First-principles data

According to Meep, on r2SCAN with the gap of HSE06, geikielite (magnesium titanate) (R-3) has a metalens zone efficiency at 633 nm of 30.6 %.
According to Meep, on r2SCAN+rVV10 with the gap of HSE06, the strontium rhenium nitride SrReN3 (C2/c) has a metalens zone efficiency at 633 nm of 67.6 %.
According to Meep, on r2SCAN with the gap of HSE06, the calcium tin oxide CaSn2O4 (Imma) has a metalens zone efficiency at 633 nm of 42.3 %.